Computed values

Within PET-OMat-S (machine-learned potential), PbCo3N (space group Pm-3m) is found to have a longitudinal sound velocity v_l (polycrystalline) of 4.629 km/s, a transverse acoustic velocity v_T in polycrystalline form of 2.453 km/s and a Debye characteristic temperature from elastic data of 354.7 K.